Simulation summary

compound; space group; case; functional; volume [A^3/atom]
PbInScCl6; P312, No. 149; -; SevenNet-l3i5 (machine-learned potential); 33.3
C3H3BrN2O3; P21/m; -; SCAN+rVV10; 11.3
Bi2Ti6P; P-62m, No. 189; -; DFT (r2SCAN); 18.2
Sn3GaMg4Ba2; P-4m2, No. 115; +0.5% [001] uniaxial strain; DFT (PBEsol); 27.6